First-principles data

formula, space group, case, method, remark, "binding energy of interstitial Ar to the vacancy (positive if they attract, without zero-point energy) [eV]", "binding energy of interstitial Ar to the vacancy (positive if they attract, with zero-point energy from r2SCAN) [eV]"
TaN, P-62m, "Ar trapped at a vacancy of Ta, the lowest of the inequivalent Ta sites, Ar next to 3 N and 1 Ta", RPBE on rescaled r²SCAN geometries, "not checked against measurements; the small cell strains the interstitial, raising its energy; includes the vacancy's move to another kind of site", 6.85, 6.87